First-principles data

| formula | symmetry | system | functional | remark | result |
|---|---|---|---|---|---|
| AlCo | No. 221 | (211) surface plane, 16.1 Å slab, relaxed in the 1×1 cell, cut between atomic planes 1.15 Å apart, with Co and Al outermost on both sides, for the outermost Al atom | r²SCAN | - | outward displacement from the ideal bulk position -0.01 Å; in-plane shift Δr∥ from the bulk lattice site 0.07 Å; Bader charge 1.41 e; d_min(Al-Co) 2.404 Å |
| monoclinic Ga2O3 | - | substitutional Ti impurity at the Ga site complexed with a substitutional Ca impurity at the Ga site, charge +1, spin 1/2, on the Ga site with 6 O at a mean 2.00 Å and the Ga site with 6 O at a mean 2.00 Å, about C1 symmetry, nucleus: Ca with 6 O at 2.14 to 2.30 Å, part of the defect, 2.3 Å from the atom with the most spin | r2SCAN on HSE06 geometries | the isotropic part lacks core polarization | isotropic hyperfine coupling constant a_iso of ⁴³Ca 2.79 MHz; anisotropic ⁴³Ca hyperfine constant b (A∥ = a + 2b) -0.30 MHz |
| VN(001)/P4mm-BaTiO3(001)/VN(001) capacitor under short-circuit boundary conditions | - | 16 cation planes thick, ending in TiO2 below and BaO above, rock-salt VN strained to fit the film, abrupt single-domain model, polarized toward the top interface | spin-polarized r2SCAN+rVV10 on geometries relaxed without spin | the same calculation in HSE06 missed its lab check; carriers spilled into the film in r2SCAN+rVV10, so barriers and fields reflect a pinned band edge, not the interface | Schottky barrier for electrons ΦBn (P away from the contact) -0.14 eV; electron Schottky barrier height with polarization pointing toward the interface -0.06 eV; hole barrier height for polarization directed away from the interface 2.37 eV; Schottky barrier for holes ΦBp (P toward the contact) 2.29 eV |
| SiH3N(CH3)2 adsorbed on Si-terminated tetragonal MoSi2(112) precovered with 2.4 (CH3)3CN per nm² | - | 1.65 nm² cell | r2SCAN+rVV10//rev-vdW-DF2 | the same calculation in rev-vdW-DF2 missed its lab check on clean surfaces | adsorption energy ΔE_ads (exothermic negative) -0.39 eV |
| amorphous gallium zinc oxide with an atomic Ga:Zn ratio of 2:1 | - | Zn atom (bonded to 4 O; 3.02 Å from the defect) at an O vacancy holding two H (charge 0; as two H on metals; the missing O was bonded to 2 Ga and 2 Zn; nearest metals Zn at 1.7 Å, Ga at 2.0 Å, Ga at 2.2 Å, Zn at 2.4 Å and Zn at 3.5 Å) | HSE06 on r2SCAN geometries | such values missed their lab check; a learned potential made the glass | zinc-67 quadrupolar coupling C_Q 32.1 MHz |
| Te-site-doped CdTe (F-43m) with 4.5×10²⁰ P atoms per cm³ (3.12% of that sublattice) | - | periodic array of neutral dopants, at the undoped r2SCAN+rVV10 lattice, no spin-orbit coupling | r²SCAN | not checked against measurements | Fermi energy below the valence band edge for jellium doping of the pure host to the same hole density 0.126 eV |
| the aqueous equilibrium [Ba(C6H6O7)(H2O)8] ⇌ [Ba(C6H5O7)(H2O)5]⁻ + 3 H2O + H⁺ | - | ligand, in any protonation state: citrate | PBE0-D3(BJ)/SMD//B3LYP-D4 with no outer waters and a literature proton hydration energy | the same calculation in ωB97M-V/SMD missed its lab check; the method's mean absolute error on like measurements is 4.1 log units | pKa value at 25 °C 2.9 |
| clean m-HfO2(-111) | - | C atom (in C9H17HfN2; bonded to H, 2 C and Hf; one of 5 alike) of the adsorbed product of the step HfCp(NMe2)3 → Hf(C5H5)(NMe2)2* + NMe2*, coverage 0.76 per nm² | HSE06 ΔSCF on r2SCAN+rVV10 geometries | not checked against measurements; the product may have lower forms | ΔEB(C 1s) vs. C bonded to H, 2 C and Hf in HfCp(NMe2)3(g) 0.02 eV |
| Si(100)-(2×1) with 0.5 ML OH and 0.5 ML H (one of each on every dimer, OH all on one side of the row) | - | band of the bend of OH bonded to Si (one mode per cell) at the reacting site after the step O-H* + Hf(NEtMe)4 → O-Hf(NEtMe)3* + HNEtMe, 1.2 nm² cell | GGA-PBEsol | the product may have lower forms | harmonic normal-mode frequency 1069 cm^-1 |
| α-cristobalite SiO2(101) surface with 4.9 single silanol groups per nm² | - | band of the O-H stretch of weakly hydrogen-bonded OH bonded to Si (the 3rd highest in wavenumber of 3 such; one mode per cell) at the reacting site after the step Hf-O-H* + HfCl4 → Hf-O-HfCl3* + HCl (earlier: HfCl4 binds at O-H and loses Cl as HCl, then H2O replaces the grafted group's Cl with OH, releasing HCl (three times)), 1.6 nm² cell | r2SCAN+rVV10 | such values missed their lab check in r2SCAN+rVV10; the product may have lower forms; rough for a hydrogen-bonded group | fundamental frequency in the Morse oscillator model 3433 cm^-1 |
| SiH2I2* → SiHI2* + H* on I-precovered, Si-terminated CoSi2(111) (6.3 I/nm²) | - | 1.12 nm² cell | r2SCAN+rVV10//rev-vdW-DF2 | not checked against measurements; the layer rearranges into a lower form than its reference; the layer has a lower arrangement that the search missed | reaction energy at infinite separation of the adsorbed species -0.13 eV |
| monoclinic O2Zr | No. 14 | substitutional Gd impurity at the Zr site | DD-RSH-CAM | this method missed its lab check | highest stable defect charge state 1 e; minimum stable charge state -1 e |